First-principles data

Task: estimate the DFT-PBEsol result for ordered In₀.₆₂₅Al₀.₃₇₅P₀.₈₇₅As₀.₁₂₅ (Cm) (under biaxial strain of +3% in the (001) plane).
Answer: unit-cell edge length a 8.363 Å, b-axis length 8.376 Å, c-axis lattice parameter 11.86 Å, ρ 4.046 g/cm³, ⟨d_NN⟩ 2.475 Å and minimum first-shell coordination distance d_min of In 2.550 Å